Computed values

Cu in Fm-3m, #225, brittle cleavage along a (100) sheet of Sb solutes occupying Cu lattice sites, antimony sheet concentration 3.92/nm², equivalent to 1 in every 4 primitive planar cells, neutral supercell, split at an interlayer distance of 1.79 Å by r²SCAN+rVV10 on r²SCAN geometries (remark: not checked against measurements) → relaxed work of separation W_sep (both surfaces combined) 2.81 J m-2
Cu substituting for one Si atom at a depth of 1.4 Å in Si-terminated NiSi2(111) by r²SCAN+rVV10 on rescaled rev-vdW-DF2 geometries (remark: the same calculation in rev-vdW-DF2 missed its lab check on pure metals) → ΔE_sub (Cu from Cu(s), Si to Si(s)) 0.24 eV, ΔE_seg (this site minus the equivalent site at 4.6 Å depth) 0.52 eV
MoNF2* → MoNF* + F* on the Mo/N-terminated β-Mo2N(001) surface by rev-vdW-DF2 (remark: this method missed its lab check) → activation energy from the adsorbed reactant 0.60 eV
bimolecular gas-phase abstraction step SiH3 + WF6 → SiH3F + WF5 by r²SCAN-D4//ωB97X-D3(BJ) (remark: the same calculation in ωB97M-V missed its lab check on transition metals' reaction enthalpies; strong spin-orbit coupling is left out) → ΔrH(298 K) -75.7 kJ mol⁻¹
Br–Re pair (neutral atoms, isolated), for the lowest-energy unrestricted determinant found by scalar-relativistic CCSD(T) (remark: unlike r2SCAN's) → 2M_S at R = 1.5 Å 0.00
LuNi2Si2 in I4/mmm, #139, at the r2SCAN equilibrium geometry by DFT-PBEsol → (ρ₀λ)_a, constant mean free path 11.4 ×10⁻¹⁶ Ω m², (ρ₀λ)_c, constant mean free path 7.37 ×10⁻¹⁶ Ω m², constant-mean-free-path ρλ (harmonic mean over the three principal axes) 9.66 ×10⁻¹⁶ Ω m²
splitting of chemisorbed AlCl2I into adsorbed AlCl2 and an iodine adatom on Al-terminated Al3Ti(110) by r²SCAN+rVV10//rev-vdW-DF2 (remark: this method puts whole depositions too far uphill) → ΔrE for separately adsorbed species 0.06 eV
ZrAuGa in P-6m2, #187, at the r2SCAN equilibrium geometry by DFT-HSE06 → (ρ₀λ)_a, constant mean free path 46.5 ×10⁻¹⁶ Ω m², (ρ₀λ)_c, constant mean free path 44.4 ×10⁻¹⁶ Ω m², constant-mean-free-path ρλ (harmonic mean over the three principal axes) 45.8 ×10⁻¹⁶ Ω m²